Computed values

crystal, symmetry, system, method, result, experiment
LiInCl4, R-3m, -, DFT-PBEsol, lattice constant a 4.910 Å; lattice constant c 19.08 Å; density 3.296 g/cm³; mean distance to the nearest neighbour 2.473 Å; shortest distance from Cl to its first shell of neighbours 2.373 Å; longest distance from Cl to its first shell of neighbours 2.573 Å, -
zinc-blende silicon carbide, -, -, LAK, theoretical band gap 2.2 eV, "band gap 2.4 eV (3C, indirect)"
nickel(II) oxide, -, nanosheet, rSCAN, work function 4.8 eV, -
cobalt aluminide, #198, +1% axial strain in the [001] direction, DFT-PBE, volume 12 Å³ per atom, -